DFT results

According to PBEsol, a film, in (11-20) orientation, of Co₃Cu (film thickness ~7 Å, {110}-oriented with respect to the parent cubic axes, Ag in place of the outermost Cu) has a N(E) within ~0.2 eV of EF of 1.022 states/eV per atom, a spin polarisation near the Fermi level of -67.46 % and a highest spin moment of any atom of 1.852 μ_B.
According to AM05, Sc₂InN in Cmcm has a N(E) within ~0.2 eV of EF of 0.676 states/eV per atom.